DFT results

LiS in P6₃/mmc
functional: r²SCAN+rVV10
atomic volume: 16.1 A^3/atom

HfTi2N3 in I4/mmm
functional: MACE-MPA-0 (machine-learned potential)
ΔHf: -1.78 eV/atom

ZnSiO3 in Imm2, Al substituting for Zn, 25% Al
functional: DFT (PBE)
a: 2.792 Å
b: 11.49 Å
c-axis length: 6.060 Å
doped-site bond distance d_avg, averaged over the 4 nearest neighbours: 1.786 Å
volumetric strain based on volume per atom: 5.930 %

In₂NP (112̄0) in P3m1, 5.7 Å thick
functional: PET-OMat-S (machine-learned potential)
surface energy γ: 0.55 J/m2

Sc₂Se₂Te in R3m, V_Se⁰ defect (3-fold site), -1% biaxial strain in the (0001) plane, 35-atom supercell
functional: PBE+D3(BJ)
average displacement of first-nearest-neighbor atoms away from the defect site: 0.173 Å
maximum host-atom displacement Δr_max: 0.177 Å

epsilon-MoO₃, two-dimensional crystal, 1-layer
functional: DFT (LDA)
cleavage energy Ecl: 0.48 J/m2

MoSeTe in R3m, two-dimensional crystal, 4 monolayers
functional: MACE-MPA-0+D3(BJ) (machine-learned potential)
cleavage energy Ecl: 0.62 J/m2

rammelsbergite (NiAs₂), (100) facet, 11.8 Å thick
functional: DFT (PBEsol)
DOS near EF (about ±0.2 eV): 0.332 states/eV per atom

CuBi2 in I4/mcm, (101) surface, 4.4 Å film
functional: DFT (PBE)
remark: doubtful
DOS near EF (about ±0.2 eV): 0.279 states/eV per atom

rock-salt YAs in Fm-3m, (001) surface, 23.0 Å film
functional: DFT (PBEsol)
DOS near EF (about ±0.2 eV): 0.113 states/eV per atom

InGa₂Se₂S in Cm
functional: PBE+D3(BJ)
hole effective mass (harmonic mean over directions): 0.233 mₑ

CsLiCl₂ in P4/nmm
functional: DFT (PBEsol)
atomic volume: 27.5 A^3/atom